Compound; Symmetry; Case; Method; Binding energy (BE) of one additional H atom [eV]; ΔV on adding one H atom [Å³]; H-induced change in net cell magnetic moment (one atom added) [μ_B]
AcAl₆Ba; No. 25; interstitial H atom; r²SCAN; 0.59; -1.3; 0.00
AgMgNi₂Y₃; No. 59; interstitial H atom; r²SCAN; 1.20; 1.2; -0.77
CoGa₈Ti₂; No. 123; interstitial H atom; r²SCAN; -0.89; 3.9; 0.00
Al₆Ca; No. 136; interstitial H atom; r²SCAN; -0.24; 2.4; 0.00